Simulation summary

zinc(II) oxide (ZnO), defect pair of a Zn vacancy and a Cu atom occupying a Zn lattice site (V_Zn–Cu_Zn), charge -1, spin 1, about Cs symmetry, nucleus: Zn with 4 O at 1.96 to 2.01 Å, 3.28 Å from the atom with the most spin, mean of 2 alike; DD-PBE0 on HSE06 geometries; quadrupole coupling constant of ⁶⁷Zn: 6.92 MHz; site spin magnetisation (Voronoi-cell integration): 0.001 electrons